DFT results

Formula  Symmetry  Case  Functional  Average volume per atom [Å³ per atom]
tetragonal MoNb2W2  I4/mmm  +1.5% isotropic strain within the (001) plane  PET-OMat-S (machine-learned potential)  17.1
tetragonal GaN2Sc  P-4m2  under uniaxial strain of +3% in the [100] direction  PBEsol  12.9